Calculated properties

## NaCa2SbO (P4/mmm)
r2SCAN+D3(BJ) results
ΔHf: -1.91 eV/atom

## BaZnOS (P3m1)
GGA-PBEsol results
ΔHf: -1.80 eV/atom

## TiIrRhIn (I-4m2, no. 119)
r2SCAN+SOC results
ΔHf: -0.72 eV/atom

## Ga3Al2N4Sb (Cm)
r2SCAN meta-GGA results
ΔHf: -0.57 eV/atom

## Cs2BeO2 (I4/mmm, no. 139)
GGA-PBEsol results
ΔHf: -1.75 eV/atom

## Sn2TeS3 (R-3m, no. 166)
optPBE-vdW results
ΔHf: -0.38 eV/atom

## TiMoNiAu (P4mm)
r2SCAN-L results
ΔHf: -0.11 eV/atom

## KLa2RuO6 (C2/m)
BLYP results
remark: not the ground state; doubtful: it includes the strain energy of another functional's geometry
ΔHf: -2.52 eV/atom

## SrMg3O4 (Pm-3m, no. 221)
HSE06 hybrid DFT results
ΔHf: -2.42 eV/atom

## Tl4GeSb2Te (I-42m, no. 121)
optB88-vdW results
ΔHf: 0.12 eV/atom

## NiRh3Al6 (Amm2, no. 38)
DFT-LDA results
remark: doubtful: it includes the strain energy of another functional's geometry
ΔHf: -0.79 eV/atom

## Mg2Ni3As (R-3m)
HSE06 hybrid DFT results
remark: doubtful: it includes the strain energy of another functional's geometry
ΔHf: -0.43 eV/atom

## In2YSi2 (I4/mmm, no. 139)
TPSS results
remark: doubtful: it includes the strain energy of another functional's geometry
ΔHf: -0.07 eV/atom

## SbAsP2 (Cm, no. 8)
HSE06+D3(BJ) results
remark: doubtful: it relaxed to a cell whose proportions differ from the given one's by over 8%
ΔHf: 0.16 eV/atom

## V5Pt (Cmmm, no. 65)
HSE06 hybrid DFT results
ΔHf: -0.37 eV/atom

## Zr2AuCu (Pmm2)
GGA-PBEsol results
ΔHf: -0.32 eV/atom

## In4Ga2Sb3As3 (P3m1, no. 156)
GGA-PBEsol results
ΔHf: -0.11 eV/atom

## Ag2CdSnSe2Te2 (Fmm2, no. 42)
HSE06 hybrid DFT results
ΔHf: -0.37 eV/atom

## Sc4TiVNi6 (C2/m)
r2SCAN+rVV10 results
ΔHf: -0.38 eV/atom

## SrMg2P2O8 (P-3, no. 147)
GGA-PBEsol results
ΔHf: -2.81 eV/atom

## TiPt4Al3 (P4/mmm, no. 123)
N12 results
ΔHf: -0.91 eV/atom

## Ga4AlP3NSb (Cm)
GGA-PBEsol results
ΔHf: -0.29 eV/atom

## Cd2Hg2S3Se (Amm2, no. 38)
PET-MAD-S 1.6 (machine-learned potential) results
ΔHf: -0.52 eV/atom

## Ti4MoAl3 (I4/mmm)
HSE06 hybrid DFT results
remark: doubtful: it includes the strain energy of another functional's geometry
ΔHf: -0.39 eV/atom

## Ba2CdSe2F2 (P-4m2)
GGA-PBEsol results
ΔHf: -2.44 eV/atom

## NaIn2GaCl4 (P2/m, no. 10)
DFT-LDA results
ΔHf: -1.09 eV/atom

## BaSr7Si16 (Pm, no. 6)
r2SCAN meta-GGA results
remark: doubtful: it includes the strain energy of another functional's geometry
ΔHf: -0.38 eV/atom

## Ga7AlS8 (P3m1, no. 156)
HSE06+D3(BJ) results
ΔHf: -0.87 eV/atom

## NbFeAs (F-43m)
GGA-PBEsol results
ΔHf: -0.60 eV/atom

## Al5As3Sb2 (R3m, no. 160)
AM05 results
remark: doubtful: it includes the strain energy of another functional's geometry
ΔHf: -0.23 eV/atom

## BaTcN3 (Cmcm)
SevenNet-l3i5 (machine-learned potential) results
ΔHf: -0.42 eV/atom

## In2Al2P3As (R3m, no. 160)
GGA-PBEsol results
ΔHf: -0.34 eV/atom